| Crystal | Space group | System | Theory | Mean lateral strain ε_lat [%] |
|---|---|---|---|---|
| AgZrGe | I4/mmm | +1% uniaxial strain along [110] | DFT-PBEsol | -0.175 |